Computed values

| crystal | space group | system | method | remark | theoretical smallest direct gap [eV] | lab value |
|---|---|---|---|---|---|---|
| SrO | P63/mmc | started as wurtzite | HSE06@PBE | - | 4.234 | SrO (NaCl type, Fm-3m): smallest direct gap = 5.79 eV (single crystal, 2 K, direct gap at X point) |
| HfZrCl₈ | P2 | +1.5% [100]/[010] shear strain | HSE06@PBE | - | 5.233 | - |
| Sr2HfZrO6 | Fm-3m | at 3 GPa | r²SCAN | doubtful | 4.114 | - |
| zinc-blende SiGe | - | biaxial ε∥ = +2.4%, (110) plane | PBE+rVV10L | - | 0.746 | - |
| In2PAs | Pmn21 | -0.5% uniaxial strain along [100] | RPBE | doubtful: the gap is so narrow that the bands may be crossed or inverted | 0.019 | - |
| S | P3121 | - | GGA-PBE | - | 2.548 | - |
| LiBeAs | P4/nmm | - | GGA-PBE | - | 1.310 | - |
| InCl | - | sheet | GGA-PBE | - | 2.790 | - |